neutral Fe atom interacting with a neutral Cs atom in vacuum, lowest state found, referenced to the free atoms by scalar-relativistic r2SCAN (remark: not checked against measurements) -> interatomic potential energy U(r) at r = 1.3 Å 41.28 eV, interatomic potential energy U(r) at r = 1.4 Å 26.60 eV, interatomic potential energy U(r) at r = 1.5 Å 17.11 eV, interatomic potential energy U(r) at r = 1.6 Å 10.96 eV, interatomic potential energy U(r) at r = 1.8 Å 4.568 eV, interatomic potential energy U(r) at r = 2 Å 1.826 eV
an isolated pair of neutral B and Xe atoms, lowest electronic state found, relative to the separate atoms by scalar-relativistic ωB97M-V (remark: not checked against measurements) -> interatomic potential energy U(r) at r = 1.6 Å 6.866 eV, interatomic potential energy U(r) at r = 1.8 Å 3.415 eV, interatomic potential energy U(r) at r = 2 Å 1.777 eV, interatomic potential energy U(r) at r = 2.2 Å 0.940 eV, interatomic potential energy U(r) at r = 2.4 Å 0.486 eV, interatomic potential energy U(r) at r = 2.6 Å 0.234 eV
neutral Ar atom interacting with a neutral Sc atom in vacuum, lowest state found, referenced to the free atoms by scalar-relativistic LDA (remark: not checked against measurements) -> interatomic potential energy U(r) at r = 3 Å 0.000 eV, interatomic potential energy U(r) at r = 3.25 Å -0.027 eV, interatomic potential energy U(r) at r = 3.5 Å -0.042 eV
neutral Ni atom interacting with a neutral Xe atom in vacuum, lowest state found, referenced to the free atoms by scalar-relativistic r2SCAN (remark: not checked against measurements) -> interatomic potential energy U(r) at r = 0.7 Å 704.3 eV, interatomic potential energy U(r) at r = 0.8 Å 427.2 eV, interatomic potential energy U(r) at r = 0.9 Å 257.9 eV, interatomic potential energy U(r) at r = 1 Å 156.9 eV, interatomic potential energy U(r) at r = 1.1 Å 97.17 eV, interatomic potential energy U(r) at r = 1.2 Å 61.23 eV
neutral B atom interacting with a neutral Nb atom in vacuum, lowest state found, referenced to the free atoms by scalar-relativistic PBE0 (remark: not checked against measurements) -> interatomic potential energy U(r) at r = 1.5 Å -0.471 eV, interatomic potential energy U(r) at r = 1.6 Å -1.575 eV
an isolated pair of neutral P and Rb atoms, lowest electronic state found, relative to the separate atoms by scalar-relativistic Hartree-Fock (remark: not checked against measurements) -> interatomic potential energy U(r) at r = 0.2 Å 10377.1 eV, interatomic potential energy U(r) at r = 0.25 Å 6394.4 eV, interatomic potential energy U(r) at r = 0.3 Å 4162.2 eV, interatomic potential energy U(r) at r = 0.35 Å 2858.9 eV, interatomic potential energy U(r) at r = 0.4 Å 2058.9 eV, interatomic potential energy U(r) at r = 0.45 Å 1530.4 eV
neutral Mo atom interacting with a neutral Cd atom in vacuum, lowest state found, referenced to the free atoms by scalar-relativistic Hartree-Fock (remark: not checked against measurements) -> interatomic potential energy U(r) at r = 2.4 Å 1.489 eV, interatomic potential energy U(r) at r = 2.6 Å 0.713 eV, interatomic potential energy U(r) at r = 2.8 Å 0.332 eV
an isolated pair of neutral S and Co atoms, lowest electronic state found, relative to the separate atoms by scalar-relativistic LDA (remark: not checked against measurements) -> interatomic potential energy U(r) at r = 1.1 Å 29.45 eV, interatomic potential energy U(r) at r = 1.2 Å 16.66 eV, interatomic potential energy U(r) at r = 1.3 Å 8.162 eV, interatomic potential energy U(r) at r = 1.4 Å 2.713 eV, interatomic potential energy U(r) at r = 1.5 Å -0.765 eV, interatomic potential energy U(r) at r = 1.6 Å -3.078 eV
neutral Mg atom interacting with a neutral Zr atom in vacuum, lowest state found, referenced to the free atoms by scalar-relativistic MP2 (remark: not checked against measurements) -> interatomic potential energy U(r) at r = 1.2 Å 46.01 eV, interatomic potential energy U(r) at r = 1.3 Å 31.60 eV, interatomic potential energy U(r) at r = 1.4 Å 21.85 eV, interatomic potential energy U(r) at r = 1.5 Å 15.10 eV, interatomic potential energy U(r) at r = 1.6 Å 10.66 eV, interatomic potential energy U(r) at r = 1.8 Å 5.690 eV
an isolated pair of neutral Y and Ba atoms, lowest electronic state found, relative to the separate atoms by scalar-relativistic PBE0 (remark: not checked against measurements) -> interatomic potential energy U(r) at r = 0.35 Å 8361.5 eV, interatomic potential energy U(r) at r = 0.4 Å 5733.2 eV, interatomic potential energy U(r) at r = 0.45 Å 4112.7 eV, interatomic potential energy U(r) at r = 0.5 Å 3056.2 eV, interatomic potential energy U(r) at r = 0.6 Å 1763.1 eV, interatomic potential energy U(r) at r = 0.7 Å 1033.3 eV
an isolated pair of neutral Se and Br atoms, lowest electronic state found, relative to the separate atoms by scalar-relativistic MP2 (remark: not checked against measurements) -> interatomic potential energy U(r) at r = 1.2 Å 61.68 eV, interatomic potential energy U(r) at r = 1.3 Å 39.66 eV, interatomic potential energy U(r) at r = 1.4 Å 24.77 eV, interatomic potential energy U(r) at r = 1.5 Å 14.78 eV, interatomic potential energy U(r) at r = 1.6 Å 8.162 eV, interatomic potential energy U(r) at r = 1.8 Å 1.078 eV
an isolated pair of neutral V and Au atoms, lowest electronic state found, relative to the separate atoms by scalar-relativistic PBE0 (remark: not checked against measurements) -> interatomic potential energy U(r) at r = 0.7 Å 726.5 eV, interatomic potential energy U(r) at r = 0.8 Å 420.5 eV, interatomic potential energy U(r) at r = 0.9 Å 252.4 eV, interatomic potential energy U(r) at r = 1 Å 155.4 eV, interatomic potential energy U(r) at r = 1.1 Å 97.17 eV, interatomic potential energy U(r) at r = 1.2 Å 61.39 eV